Simulation summary

Co2Ni3 (Immm), on the lattice of Rh2Ni3 by BEEF-vdW => density of states within about 0.2 eV of the Fermi energy 1.334 states/eV per atom, spin polarisation in the vicinity of the Fermi level -76.39 %, largest single-site spin moment (m_max) 1.810 μB
ZrBi₃AuNa₂S₈ (C2/m) by HSE06 => volume per atom 25 Å³/atom
Bi₂SO₅ (P1), P = 5 GPa by HSE06 => calculated energy band gap 3.1 eV
SnAl₂ZnN₄ (Cm) by r²SCAN => hole eff. mass (directional harmonic avg.) 0.618 m_e, energy difference ΔE with respect to the Pm arrangement having 46% dissimilar-atom pairs -24.43 meV per atom
Mo2RhS2Se4 (P3m1) by LDA (remark: doubtful: it includes the strain energy of another functional's geometry) => heat of formation -0.5 eV per atom
Al₃InP₂As₂ (Cmm2) by PET-MAD-S 1.6 (machine-learned potential) => volume per atom 23 Å³/atom
HgAt₂ (I4̄2d) by PBEsol => effective mass of electrons 0.10 m_e
Bi₂SbTe₄ (Imma) by HSE06 => density of states within about 0.4 eV of the Fermi energy 0.332 states/eV per atom
NiCo₇Ge₄ (C2/m) by HSE06 (remark: doubtful: the cell isn't fully relaxed) => volume per atom 12 Å³/atom
tetragonal CrB (I4₁/amd), P = 15 GPa by MVS => density of states within about 0.2 eV of the Fermi energy 0.500 states/eV per atom
Al2Si2O7 (Fd-3m) by rSCAN => effective mass of electrons 0.39 m_e
InGaCdO4 (R3m), on the lattice of InGaZnO4 by PBEsol (remark: without LO-TO splitting) => ω_max(Γ) 708 cm-1
CrAsSiO (Pmmn), ↑↑ spin arrangement by r²SCAN => volume per atom 18 Å³/atom
Fe₅Cr₃ (Cmmm) by LDA => density of states within about 0.2 eV of the Fermi energy 1.364 states/eV per atom, spin polarisation in the vicinity of the Fermi level -8.61 %, largest single-site spin moment (m_max) 0.383 μB
WNbTi₂C₃ (Cm), (001) in-plane biaxial strain of +2.4%, no out-of-plane cell relaxation by r²SCAN (remark: doubtful: the average over energy may be far from the value at the Fermi level itself, and can even change the other way) => density of states within about 0.2 eV of the Fermi energy 0.402 states/eV per atom
Bi₄CaSrBa₂Na₄ (C2/m) by SevenNet-0 (machine-learned potential) => volume per atom 34 Å³/atom
NbZr3Se6Te2 (P3m1), on the lattice of NbMo3Se6Te2 by OFR2 => density of states within about 0.4 eV of the Fermi energy 0.730 states/eV per atom
IrBaK₂O₄ (I4̄m2) by r²SCAN (remark: doubtful) => hole eff. mass (directional harmonic avg.) 3.911 m_e
Ni₂In₂Co (I4mm) by HSE12 => net spin moment 0.5 μB/atom
NiCoPt₂Ge₂ (P4̄m2) by HSE06 (remark: doubtful: it includes the strain energy of another functional's geometry) => heat of formation -0.3 eV per atom
YTaN2O (C2/m) by MACE-MPA-0 (machine-learned potential) (remark: without LO-TO splitting) => ω_max(Γ) 896 cm-1
NiSiP2 (P-4m2) by MACE-MPA-0 (machine-learned potential) => bulk elastic modulus 77 GPa
NbFeSr₂O₆ (Fm3̄m) by HSE06 => largest single-site spin moment (m_max) 4.229 μB
In3Ga5N7Sb (Pm) by r²SCAN => reflectance R at λ = 589 nm 23.92 %, refractive index n (λ = 589 nm) 2.669, Im(ñ) at 589 nm 0.755, refractive index n (λ = 193 nm) 1.985, Im(ñ) at 193 nm 1.292